C28H20CoN8O12 (C2)
functional: HSE
calculated electronic band gap: 2.58 eV

Sc2PdGa (P4/mmm)
functional: r²SCAN
ħω_p (intraband, unscreened): 4.27 eV
minimum unscreened plasma energy over polarizations: 3.89 eV
energy of the lowest plasmon mode: 12.79 eV
plasmonic quality factor −ε_1/ε_2 at 633 nm: 0.24
solar-weighted absorptance of an optically thick sample: 43 %
VLT (10 nm film): 35 %